Ca3Pd2 [Immm]; DFT-PBEsol; bulk resistivity at room temperature 15.7 micro-ohm cm